- Si-N cleavage reaction in the SiN_x wet etch by aqueous H3PO4 (model cluster Si(NHSiH3)(NH2)2-NH2), 3 further explicit waters, etchant at 1 mol/L, associative path: ωB97M-V/SMD//B3LYP-D4 (remark: this method missed its lab check) free energy of the adduct INT4 relative to the isolated reactants at 25 °C -50.8 kJ mol⁻¹, Gibbs free energy of the fifth intermediate (adduct) relative to the separated reactants at 25 °C -103.7 kJ mol⁻¹
- aqueous reaction in which the HO2⁻ anion oxidizes the germanium–tin bond of the GeSn model cluster GeF3-SnH3, 3 further explicit waters, etchant at 1 mol/L, multistep oxidation: PBE0-D3(BJ)/SMD//B3LYP-D4 (remark: this method missed its lab check) Gibbs energy of the fourth intermediate relative to the separated reactants (with the bond broken and nothing in its place, 25 °C) -33.8 kJ/mol, Gibbs energy of the fifth transition state relative to the separated reactants (Ge-O forms, O-O breaks and H transfer, 25 °C) 22.8 kJ/mol, Gibbs free energy of the product complex relative to the separated reactants at 25 °C -393.7 kJ mol⁻¹
- rupture of the Si–N linkage upon OH⁻ attack on Si(NH2)(OH)2–NH2 (a molecular model of silicon nitride) in aqueous media, 3 further explicit waters, etchant at 1 mol/L, associative path: ωB97M-V/SMD//B3LYP-D4 (remark: this method missed its lab check) free energy of the adduct INT4 relative to the isolated reactants at 25 °C 3.6 kJ mol⁻¹, Gibbs free energy change at 25 °C on going from the separated reactants to transition state 4 (breaking of the Si-N bond) 5.5 kJ mol⁻¹